MoO<sub>3</sub>-II [#11] (+3% biaxial strain in the (001) plane) was studied in r²SCAN+rVV10, where its minimum optical phonon frequency ω<sub>min</sub> at the Γ point (imaginary modes negative) equals 102.7 cm-1.

Within GGA-PBEsol, CsLiZnF6 [P312] (on the lattice of CsLiHgF6) is found to have a minimum optical phonon frequency ω<sub>min</sub> at the Γ point (imaginary modes negative) of 43.24 cm-1.

S2 Se4 Sn3 [#8] (+1% biaxial strain in the (001) plane) was studied in r²SCAN+D3(BJ), where its minimum optical phonon frequency ω<sub>min</sub> at the Γ point (imaginary modes negative) equals 53.73 cm-1.

Within PET-OMat-S+D3(BJ) (machine-learned potential), KN3 [R-3m] is found to have a minimum optical phonon frequency ω<sub>min</sub> at the Γ point (imaginary modes negative) of 130.6 cm-1.